Simulation summary

## tetragonal Zr$_{2}$CuAs$_{4}$ in #115, (001) biaxial strain, ε = -1.5%
r²SCAN+SOC results
DOS within ~0.2 eV of E$_{F}$: 0.205 states/eV per atom
E(ε) − E(0): 5.010 meV atom⁻¹
avg. in-plane stress (+ = tension): -2.873 GPa

## monoclinic C$_{2}$H$_{3}$AuClN in #11
HSE06+D3(BJ) results
heat of formation: -0.06 eV per atom

## orthorhombic NbTaCo in #74
MACE-MPA-0 (machine-learned potential) results
heat of formation: -0.09 eV per atom

## Al4NP3 in Amm2, +1.5% biaxial strain in the (001) plane
r²SCAN results
E(ε) − E(0): 3.522 meV atom⁻¹
avg. in-plane stress (+ = tension): 2.134 GPa